Simulation summary

compound, space group, case, method, cell spin magnetic moment [μ_B], largest on-site spin moment [μ_B]
monoclinic BiLaO3, "P2_1/c, no. 14", "neutral Bi vacancy, supercell size: 40 atoms", DFT (r2SCAN), 1, 0.252